Simulation summary

* wurtzite-type AlN with magnesium substituted on 8.33% and titanium on 8.33% of the cation sites, (0001) film at -2% biaxial strain, one quasi-random Al40Mg4Ti4N48 cell: r²SCAN+rVV10 (remark: not checked against measurements) static dielectric constant perpendicular to c at fixed strain 8.27, static dielectric tensor component ε_33 at fixed strain 10.30
* wurtzite Al₀.₇₅Sc₀.₂₅N with Zn on 18.8% of the cation sites and compensating vacancies on 6.25% of the N sites, stress-free, one quasi-random Al27Sc12Zn9N45 cell: LDA static dielectric constant perpendicular to c at fixed strain 9.61, static dielectric tensor component ε_33 at fixed strain 13.94
* wurtzite-type AlN with magnesium substituted on 8.33% and silicon on 8.33% of the cation sites, (0001) film at -1% biaxial strain, one quasi-random Al40Mg4Si4N48 cell: r²SCAN+rVV10 (remark: not checked against measurements) static dielectric constant perpendicular to c at fixed strain 7.77, static dielectric tensor component ε_33 at fixed strain 9.14
* wurtzite AlN alloyed with Ga at 66.7% of the cation sites, stress-free, one quasi-random Ga32Al16N48 cell: GGA-PBEsol static dielectric constant perpendicular to c at fixed strain 9.43, static dielectric tensor component ε_33 at fixed strain 10.58